Computed values

Crystal & Space group & Theory & Result \\
\hline
rhombohedral AgW$_6$ & #148 & EAM (force field) & shear modulus (Hill average) 127.6 GPa; Young's modulus (Hill average) 326.2 GPa; elastic constant C11 426.0 GPa; elastic constant C12 160.3 GPa; elastic constant C13 150.7 GPa; elastic constant C33 436.1 GPa \\
Al2Ge2O7 & P21/c & rigid-ion Morse (force field) & shear modulus (Hill average) 64.21 GPa; Young's modulus (Hill average) 164.8 GPa; Poisson's ratio (Hill average) 0.284; longitudinal speed of sound in a polycrystal 7.135 km/s; transverse speed of sound in a polycrystal 3.922 km/s; elastic Debye temperature 580.8 K \\